DFT results

crystal; symmetry; system; method; remark; result
Cu2MnSe4Si; Pmn21, #31; Co substitutional on Cu (Co(Cu)), 1 out of 8; PBEsol+DMFT; -; "largest lasting moment of a d shell in the paramagnet 4.823 μB; largest instantaneous moment of a d shell 4.842 μB"
TlMnSbI6; P312; neutral I vacancy, 27-atom cell; PBEsol+DMFT; -; "largest lasting moment of a d shell in the paramagnet 4.872 μB; largest instantaneous moment of a d shell 4.885 μB"
FePd6Al; P4/mmm; -; PBEsol+DMFT; -; "largest lasting moment of a d shell in the paramagnet 2.921 μB; largest instantaneous moment of a d shell 3.035 μB"
CrBO4; I-4; -; PBEsol+DMFT; -; "largest lasting moment of a d shell in the paramagnet 0.963 μB; largest instantaneous moment of a d shell 1.801 μB"
O6Sr2TaTi; Fm-3m, #225; Sc substitutional on Sr (Sc(Sr)), 1 out of 8; PBEsol+DMFT; -; "largest lasting moment of a d shell in the paramagnet 0.208 μB; largest instantaneous moment of a d shell 1.291 μB"
GdO6RuSr2; P21/c, #14; neutral Ru vacancy (V(Ru)), 40-atom simulation cell; PBEsol+DMFT; not the ground state; "largest lasting moment of a d shell in the paramagnet 2.053 μB; largest instantaneous moment of a d shell 2.451 μB"
Co2NiPdPt2; P4mm, #99; -; PBEsol+DMFT; -; "largest lasting moment of a d shell in the paramagnet 1.578 μB; largest instantaneous moment of a d shell 1.892 μB"
FeSb3SeTe3Y8; R-3m, #166; -; PBEsol+DMFT; -; "largest lasting moment of a d shell in the paramagnet 0.378 μB; largest instantaneous moment of a d shell 1.792 μB; mass enhancement of the quasiparticles 1.079"
Al5GaMn4; C2/m, #12; -; PBEsol+DMFT; -; "largest lasting moment of a d shell in the paramagnet 2.648 μB; largest instantaneous moment of a d shell 3.019 μB"
CoFeGaSi (110) surface; F-43m, #216; 3.9 Å thin film; PBEsol+DMFT; -; "largest lasting moment of a d shell in the paramagnet 1.514 μB; largest instantaneous moment of a d shell 2.121 μB; mass enhancement of the quasiparticles 3.123"
AgCu2PS4; Pmn21, #31; Ni substitutional on Ag (Ni(Ag)), 1 out of 4; PBEsol+DMFT; -; "largest lasting moment of a d shell in the paramagnet 0.917 μB; largest instantaneous moment of a d shell 1.045 μB"
CuI6Zr; C2, #5; -; PBEsol+DMFT; -; "largest lasting moment of a d shell in the paramagnet 0.025 μB; largest instantaneous moment of a d shell 0.223 μB"
CoPt3; Pm-3m; Na substituting for Pt, 1 in 24; PBEsol+DMFT; -; "largest lasting moment of a d shell in the paramagnet 1.647 μB; largest instantaneous moment of a d shell 1.930 μB"
Heusler TiCo2Al; Fm-3m; Sc substituting for Ti, 1 in 8; PBEsol+DMFT; -; "largest lasting moment of a d shell in the paramagnet 0.334 μB; largest instantaneous moment of a d shell 1.582 μB"
Au3TiZn2 (110) surface; P4/mmm, #123; 6.5 Å thin film; PBEsol+DMFT; -; "largest lasting moment of a d shell in the paramagnet 0.737 μB; largest instantaneous moment of a d shell 1.799 μB; mass enhancement of the quasiparticles 1.448"
S4VW; Pmma, #51; 2D slab, number of layers: 1; PBEsol+DMFT; -; "largest lasting moment of a d shell in the paramagnet 0.323 μB; largest instantaneous moment of a d shell 1.802 μB; mass enhancement of the quasiparticles 1.243"
AsNb2P7Ta2; P1, #1; -; PBEsol+DMFT; -; "largest lasting moment of a d shell in the paramagnet 0.073 μB; largest instantaneous moment of a d shell 1.697 μB; mass enhancement of the quasiparticles 1.024"
AsCo5Cr; P4/mmm, #123; Rh substitutional on Co (Rh(Co)) (12-fold site), 1 out of 20; PBEsol+DMFT; -; "largest lasting moment of a d shell in the paramagnet 0.543 μB; largest instantaneous moment of a d shell 2.156 μB"
Zr2Ti2CrN5; I4mm; (110) surface, 6.6 Å film; PBEsol+DMFT; not the ground state; "largest lasting moment of a d shell in the paramagnet 3.633 μB; largest instantaneous moment of a d shell 3.790 μB"
CuAl2-type BCr2 (100) surface; -; 7.6 Å thin film; PBEsol+DMFT; -; "largest lasting moment of a d shell in the paramagnet 3.847 μB; largest instantaneous moment of a d shell 4.027 μB"
Y2RuIn3; P63/mmc; -; PBEsol+DMFT; -; "largest lasting moment of a d shell in the paramagnet 0.087 μB; largest instantaneous moment of a d shell 1.502 μB; mass enhancement of the quasiparticles 1.052"
Co7Ge6Hf4; Im-3m, #229; Sn substitutional on Co (Sn(Co)) (6-fold site), 1 out of 14; PBEsol+DMFT; -; "largest lasting moment of a d shell in the paramagnet 0.208 μB; largest instantaneous moment of a d shell 1.423 μB"
TaMn4Al3; P4/mmm; -; PBEsol+DMFT; -; "largest lasting moment of a d shell in the paramagnet 2.757 μB; largest instantaneous moment of a d shell 3.087 μB"
Zr2VPdN; P4/mmm; -; PBEsol+DMFT; -; "largest lasting moment of a d shell in the paramagnet 0.937 μB; largest instantaneous moment of a d shell 2.013 μB"